Calculated properties

- monoclinic HfO2 (P21/c), Mg on Hf's site next to interstitial H, charge 0, spin 1/2, about C1 symmetry, nucleus: Hf with 7 O at 2.04 to 2.27 Å, 2.1 Å from the atom with the most spin: r²SCAN on HSE06 geometries (remark: this charge is never the stable one; the isotropic part lacks core polarization) isotropic ¹⁷⁷Hf hyperfine coupling a -17.9 MHz, axial ¹⁷⁷Hf hyperfine coupling b (A∥ = a + 2b) -0.56 MHz
- the gas-phase ion-pair formation e⁻ + GaMe2(SH) → GaMe2⁺ + SH⁻ + e⁻: B2GP-PLYP-D3(BJ)//ωB97X-D3(BJ) (remark: not checked against measurements) thermochemical threshold energy at 0 K 7.51 eV
- aq. reaction yielding CH4 + SiF3(OP(O)(OH)2) from SiF3(CH3) + H3PO4, 1 mol dm⁻³ in pure water, undissociated forms, no explicit solvent: ωB97M-V/SMD//B3LYP-D4 (remark: checked against only a few measurements) Gibbs energy of reaction at 25 °C -56.9 kJ/mol, electronic energy of reaction -62.4 kJ/mol
- a-Si3N4 slab terminated by NH2 (4.3 nm⁻²) and NH (4.3 nm⁻²), MoCl5 adsorbed on a full inhibitor layer of butylamine (bound by BuNH2 → C4H11N*; 1.7 per nm²), 1.16 nm² periodic slab model: optB88-vdW//r²SCAN+rVV10 (remark: not checked against measurements; one patch of a glass that a learned potential made; the slab has a lower form) molecular adsorption energy (negative if bound) -2.32 eV
- α-Al2O3 (R-3c), Ge on Al's site next to a vacancy of Al, charge +1, spin 3/2, about C3 symmetry, nucleus: Al with 6 O at 1.79 to 2.04 Å, 1.94 Å from the atom with the most spin, mean of 3 alike: PBEsol on HSE06 geometries (remark: a state with opposed spins is lower; the ground state is unsure) net spin on the atom (in its Voronoi cell) -0.005 electrons
- a shorted capacitor of wurtzite Al0.67Sc0.33N (0001) between Pt(111) electrodes, 8 cation planes thick, ordered alloy with zigzag chains of the rarer cation, fcc Pt strained to fit the film, abrupt single-domain model, with 1/3 N added for each outermost cation at its top interface, polarized away from the top interface: r²SCAN+rVV10 (remark: not checked against measurements) out-of-plane electric field in the film (negative if it opposes the polarization) -0.8 MV/cm
- TiN(001)/monoclinic HfO2(010)/TiN(001) capacitor with excess oxygen (3.7 atoms/nm²), O atom (bonded to 4 Hf at 2.15 to 2.40 Å; 4.3 Å into the monoclinic HfO2(010) from the electrode's outer plane) in a stack: PBEsol ΔSCF on r²SCAN geometries (remark: atoms' shifts narrowly missed their lab check; one small model of the interface; the oxide's binding energies are probably too high) core-level O 1s binding energy (from the Fermi level, calibrated to one measured line) 531.15 eV
- a shorted capacitor of wurtzite Al0.75Sc0.25N (0001) between N-ended TaN(111) electrodes, 8 cation planes thick, ordered alloy with zigzag chains of the rarer cation, rock-salt TaN strained to fit the film, abrupt single-domain model: TASK on r²SCAN+rVV10 geometries (remark: the same calculation in r2SCAN+rVV10 missed its lab check; an electrode reconstructed; includes any change in the interface's bonding) change in the electron barrier on polarization switching (pointing away from the electrode minus toward it) -0.57 eV
- rutile GeO2 (P42/mnm, tetragonal), Sb-on-Ge substitution (SbGe), defects of charge +1 at 1×10²⁰ cm⁻³, no scattering by free electrons or holes, mean over crystal directions: r²SCAN + T-matrix and Boltzmann transport (remark: this method missed its lab check on dopants that give free carriers; the defect's scattering is probably a little low) lattice thermal conductivity at 300 K (with only the defect's force-constant change) 51.3 W/(m K)
- Si + Nb system (two neutral atoms in free space), lowest-lying state found, classical elastic scattering, repulsive part of the interaction, vs. relative kinetic energy: scalar-relativistic ωB97M-V (remark: not checked against measurements) momentum-transfer cross section (at 100 eV) 3.79 Å², momentum-transfer cross section (at 300 eV) 2.26 Å², momentum-transfer cross section (at 1000 eV) 1.09 Å², momentum-transfer cross section (at 3000 eV) 0.519 Å²
- Pca2_1 HfO2(001) ferroelectric capacitor with Si-terminated MoSi2(001) electrodes under short-circuit boundary conditions, 8 cation planes thick, tetragonal MoSi2 strained to fit the film, abrupt single-domain model, polarization counted from cubic fluorite: PBEsol with a finer k-mesh on r²SCAN+rVV10 geometries (remark: the same calculation in r2SCAN+rVV10 missed its lab check; includes any change in the interface's bonding) change in the electron barrier on polarization switching (pointing away from the electrode minus toward it) -0.63 eV
- single V adatom on a free-standing pristine hexagonal SiO2 bilayer: rev-vdW-DF2 on r²SCAN+rVV10 geometries (remark: not checked against measurements) barrier to pass through the sheet from where it lands 0.43 eV